DFT results

low-density non-crystalline InGaZnO4 (mass density 5.53 g/cm³), O atom (bonded to 2 In, 1 Ga and 1 Zn at 1.80 to 2.48 Å), defect-free, quenched sample 5 by LAK on r2SCAN geometries (remark: such values missed their lab check; a learned potential made the glass) → ¹⁷O quadrupole coupling constant (C_Q) 2.60 MHz
a-InGaZnO (In:Ga:Zn = 3:1:1), O atom (bonded to 3 In and 1 Ga at 1.87 to 2.35 Å), defect-free, quenched sample 4 by r2SCAN with semicore states (remark: such values missed their lab check; a learned potential made the glass) → ¹⁷O quadrupole coupling constant (C_Q) -2.99 MHz
a-InGaZnO (In:Ga:Zn = 1:3:2), O atom (bonded to 1 Ga and 2 Zn at 1.83 to 1.96 Å), defect-free, quenched sample 2 by LAK on r2SCAN geometries (remark: such values missed their lab check; a learned potential made the glass) → ¹⁷O quadrupole coupling constant (C_Q) 4.67 MHz
a-InGaZnO (In:Ga:Zn = 1:4:1), O atom (bonded to 3 Ga; 3.55 Å from the defect) at interstitial H (charge -1; as a hydroxyl; nearest metals Ga at 2.4 Å, In at 2.4 Å, Ga at 2.6 Å, Ga at 2.7 Å and Ga at 3.3 Å) by LAK on r2SCAN geometries (remark: such values missed their lab check; a learned potential made the glass; metals trap two of the electrons, and in HSE06 such forms are almost never as stable as charge +1; includes a lasting rearrangement of the glass) → ¹⁷O quadrupole coupling constant (C_Q) 3.96 MHz
amorphous In-Ga-Zn oxide (In:Ga:Zn = 10:1:1), O atom (bonded to 2 In and 2 Zn; 3.55 Å from the defect) at interstitial H (charge +1; as a hydroxyl; nearest metals In at 2.5 Å, In at 2.6 Å, Zn at 2.8 Å, In at 3.1 Å and Ga at 3.3 Å) by HSE06 on r2SCAN geometries (remark: such values missed their lab check; a learned potential made the glass) → ¹⁷O quadrupole coupling constant (C_Q) 1.84 MHz
a-InGaZnO (In:Ga:Zn = 4:2:3), O atom (bonded to 3 In and 1 Zn; to 2 In and 1 Zn without the defect; 3.26 Å from the defect) at interstitial H (charge -1; as a hydroxyl; nearest metals Zn at 2.3 Å, Ga at 2.3 Å, Zn at 2.6 Å, Zn at 2.7 Å and In at 2.7 Å) by r2SCAN (remark: such values missed their lab check; a learned potential made the glass; metals trap two of the electrons, and in HSE06 such forms are almost never as stable as charge +1; the sign means little, as η is near 1) → ¹⁷O quadrupole coupling constant (C_Q) -3.18 MHz, asymmetry parameter of the nuclear quadrupole interaction 0.91